compound, case, theory, remark, "dopant or impurity segregation energy, bulk Cu substitutional site as zero (negative if trapped) [eV]"
Zn at the Σ13 (431)[-111] symmetric tilt grain boundary in fcc Cu, "substituting on the most open Cu site, one solute atom per 0.98 nm²", DFT (r2SCAN), this method missed its lab check, -0.19